Simulation summary

formula & space group & case & method & remark & result \\
\hline
bond scission in a free In(SiH$_{3}$)$_{2}$ molecule to form In(SiH$_{3}$) and SiH$_{3}$ & - & - & r²SCAN-D4//ωB97X-D3(BJ) & not checked against measurements & bond dissociation energy D_0 1.30 eV \\
Cu & Fm$\bar{3}$m & O–O interstitial–interstitial complex, supercell: 108 sites, separation: 4.30 Å, shared host neighbors: none, Cu neighbors of each O: 6 & r²SCAN & - & relaxation volume change ΔV$_{rel}$ on pairing -0.6 Å^3; maximum displacement d$_{max}$ of the host atoms 0.20 Å; QTAIM atomic charge q(O) -1.14 e; minimum O-Cu distance 1.95 Å \\
the gas-phase dissociative ionization e⁻ + Ta(NtBu)Br3 → Ta(NtBu)Br2⁺ + Br + 2 e⁻ & - & - & ωB97M-V//ωB97X-D3(BJ) & not checked against measurements & minimum energy thermochemically required for the reaction at 0 K 11.76 eV \\
SiH$_{3}$SiH$_{2}$ on acac-precovered Rh(111) (1.9 acac/nm²) & - & 1.57 nm² cell, acac: acetylacetonate & optB88-vdW//rev-vdW-DF2 & the same calculation in rev-vdW-DF2 missed its lab check on clean surfaces; a bond is so stretched that an adsorbate may be little more than its pieces; an adsorbed state may be short-lived & formation energy relative to SiH$_{4}$(g) and H$_{2}$(g) -3.53 eV \\
gaseous SiOF & - & name: fluorooxosilicon & ωB97M-V without VV10//ωB97X-D3(BJ) & not checked against measurements & mean electronic polarisability at zero frequency 4.65 Å^3 \\
F⁺ fragment ion production via e⁻ + ZrF$_{2}$Cl$_{2}$ → ZrFCl$_{2}$ + F⁺ + 2e⁻ in the gas phase & - & - & PBE0-D3(BJ)//ωB97X-D3(BJ) & not checked against measurements & minimum energy thermochemically required for the reaction at 0 K 23.86 eV \\
MoHCl$_{3}$* dissociation to MoCl$_{3}$* + H* at the (110) surface of molybdenum & - & - & rev-vdW-DF2 & this method puts whole depositions too far uphill & reaction energy relative to isolated adsorbed species, without coadsorbate interactions 0.49 eV \\
an isolated pair of neutral Be and W atoms & - & lowest electronic state found, relative to the separate atoms & scalar-relativistic CCSD(T) & not checked against measurements; lacks spin-orbit coupling, which matters here & energy relative to the separated atoms at R = 0.7 Å 158.4 eV; energy relative to the separated atoms at R = 0.8 Å 96.02 eV; energy relative to the separated atoms at R = 0.9 Å 58.69 eV; energy relative to the separated atoms at R = 1 Å 36.43 eV; energy relative to the separated atoms at R = 1.1 Å 23.10 eV; energy relative to the separated atoms at R = 1.2 Å 15.31 eV \\
amorphous InGaZnO4 & - & Zn atom (bonded to 4 O; 2.51 Å from the defect) at interstitial H (charge -1; as a hydroxyl; nearest metals Zn at 2.4 Å, Zn at 2.5 Å, In at 2.6 Å, Zn at 3.0 Å and Ga at 3.4 Å) & r²SCAN & not checked against measurements; a learned potential made the glass; metals trap two of the electrons, and in HSE06 such forms are almost never as stable as charge +1; without the cell's charged background, about 0.2 eV higher per unit of positive charge; with the core hole its sign may differ & initial-state Zn 1s core-level binding energy shift relative to the Zn average in the defect-free film 0.84 eV; Zn 1s binding energy shift in the initial-state approximation, relative to the same atom without the defect 0.29 eV \\
fluorinated β-Ga$_{2}$O$_{3}$ (010) surface with an F coverage of 11.6 nm⁻² & - & reaction Ga(OCH3)* + F* + Si(CH3)3(OCH3)(g) → Ga(OCH3)2* + SiF(CH3)3(g) at a top Ga atom (originally bonded to 3 F and 2 O), periodic surface cell, 1.37 nm² in area & HSE06-D3(BJ)//r²SCAN+rVV10 & not checked against measurements; the surface is metastable, as it has a lower form & reaction energy of the ligand's uptake -0.61 eV \\
an isolated pair of neutral O and Ge atoms & - & lowest electronic state found, spin-unrestricted & scalar-relativistic MP2 & unlike r2SCAN's & net number of unpaired electrons at 0.5 Å 0.00 \\
(0001) face of graphite & - & one impact of a neutral 14 eV Ar atom, θ$_{i}$ = 60° from the normal, impact parameters b$_{1}$ = 1.38 Å and b$_{2}$ = 1.31 Å (both top-layer C), T$_{s}$ = 0 K, at F$_{max}$ on the projectile & r²SCAN & not checked against measurements; one trajectory, not a mean & potential energy with respect to the substrate at rest and the projectile at infinite separation 2.66 eV \\
W-for-Hf substitution in a freestanding 1T-phase HfS$_{2}$ monolayer & - & - & HSE & such values missed their lab check & E(0/−) - E$_{VBM}$ 1.44 eV; E$_{CBM}$ - E(0/−) 0.75 eV; (0/-1) charge transition level relative to the vacuum level -5.62 eV \\
reaction Ir(acac)(CO)2* + O* → Ir(CO)2* + CH3C(O)2CHC(CH3)O* on Ir(111) & - & acac: acetylacetonate & RPBE//rev-vdW-DF2 & this method puts whole depositions too far uphill & reaction energy relative to isolated adsorbed species, without coadsorbate interactions 0.54 eV \\
gas-phase reaction InEt2(hmds) + H2O → InEt2(OH) + SiMe3(NHSiMe3) & - & hmds: bis(trimethylsilyl)amido & r²SCAN-D4//PBE0-D3(BJ) & not checked against measurements; the saddle lies below the separated products; the reactants first form a complex; the barrier from the reactants' complex may be much higher & ΔH‡ (298 K), one step, relative to separated reactants -35.2 kJ/mol \\
N(CH$_{3}$)$_{3}$* dissociation to CH$_{3}$N(CH$_{2}$)CH$_{3}$* + H* at the (110) surface of tungsten & - & - & RPBE//rev-vdW-DF2 & - & E$_{a}$ from the adsorbed reactant 0.70 eV; transition-state energy relative to the gas-phase reactant 0.52 eV \\
beta-Si$_{3}$N$_{4}$ & P6$_{3}$/m & H$_\text{i}$-Mg$_\text{Si}$ associate, charge 0, spin 1/2, about Cs symmetry, nucleus: Si with 4 N at 1.73 to 1.74 Å, 3.33 Å from the atom with the most spin, mean of 2 alike & HSE & - & integrated spin magnetization in the atom's Voronoi volume 0.000 electrons; site-projected net spin of p character (PAW sphere) -0.001 electrons; d-orbital spin population in the atom's PAW sphere 0.001 electrons \\
wurtzite AlN with Zn on 8.33% of the cation sites and Si on 8.33% of the cation sites & - & (0001) film at -1% biaxial strain, one quasi-random Al40Zn4Si4N48 cell & GGA-PBEsol & the same calculation in r2SCAN+rVV10 missed its lab check & basal-plane high-frequency permittivity ε$_{∞}$,11, 3 ∥ c 4.67; ε$_{zz}$^∞ (z ∥ c) 4.96 \\
gaseous InH3(C2H4) & - & name: (ethylene)trihydridoindium & binary-encounter-Bethe (BEB) theory on Hartree-Fock orbitals with an ωB97M-V threshold & not checked against measurements & electron-impact total ionization cross section (TICS) at 12 eV 0.764 Å²; electron-impact total ionization cross section (TICS) at 15 eV 2.08 Å²; electron-impact total ionization cross section (TICS) at 20 eV 4.39 Å²; electron-impact total ionization cross section (TICS) at 30 eV 7.51 Å²; electron-impact total ionization cross section (TICS) at 50 eV 10.1 Å²; electron-impact total ionization cross section (TICS) at 70 eV 10.5 Å² \\
SO$_{2}$ adsorbed on a bare RuAl(110) slab & - & undissociated, 1.00 molecules/nm² & r²SCAN+rVV10 & - & surface distortion energy 0.28 eV; deformation energy of the adsorbate 0.53 eV; adsorbate-surface interaction energy relative to the deformed fragments -3.40 eV; nonlocal dispersion contribution to the adsorption energy -0.27 eV; ZPE change on adsorption 0.05 eV; highest-frequency harmonic mode of the adsorbate 1207 1/cm \\
non-crystalline In–Ga–Zn oxide with [In]:[Ga]:[Zn] = 3:1:2 & - & Zn atom (bonded to 5 O; 3.94 Å from the defect) at an O vacancy (charge 0; the missing O was bonded to 2 In and 1 Ga; nearest metals In at 1.5 Å, In at 1.6 Å, Ga at 2.9 Å, Ga at 3.1 Å and In at 3.4 Å) & r²SCAN & not checked against measurements; a learned potential made the glass; it may ionize in a larger cell; includes a lasting rearrangement of the glass; with the core hole its sign may differ & initial-state Zn 1s core-level binding energy shift relative to the Zn average in the defect-free film 0.09 eV; Zn 1s binding energy shift in the initial-state approximation, relative to the same atom without the defect 0.10 eV \\
gaseous Fe(CO)4(NCMe)⁺ & - & doublet, cation of: (acetonitrile)tetracarbonyliron & ωB97X-D3(BJ) & - & largest C–Fe–N bond angle 164 ° \\
amorphous In-Ga-O with In:Ga = 1:5 & - & Ga atom (bonded to 4 O; 2.55 Å from the defect) at interstitial H (charge +1; as a hydroxyl; nearest metals Ga at 2.3 Å, Ga at 2.4 Å, Ga at 2.5 Å, In at 3.1 Å and In at 3.2 Å) & r²SCAN & not checked against measurements; a learned potential made the glass; without the cell's charged background, about 0.2 eV higher per unit of positive charge; with the core hole its sign may differ & initial-state Ga 1s core-level binding energy shift relative to the Ga average in the defect-free film 0.17 eV; Ga 1s binding energy shift in the initial-state approximation, relative to the same atom without the defect 0.14 eV \\
amorphous In-Ga-Zn oxide (In:Ga:Zn = 1:1:2) & - & O atom (neighbours Ga at 1.86 Å (which has 4 O), Zn at 1.91 Å (4 O), In at 2.13 Å (3 O); 3.41 Å from the defect) at an O vacancy (charge 0; the missing O was bonded to 1 In, 1 Ga and 2 Zn; nearest metals In at 1.5 Å, Zn at 2.2 Å, Zn at 2.3 Å, Ga at 2.7 Å and Zn at 3.5 Å) & r²SCAN & such values missed their lab check; a learned potential made the glass & ¹⁷O quadrupole coupling constant (C_Q) 4.11 MHz; electric-field-gradient (EFG) asymmetry η 0.50 \\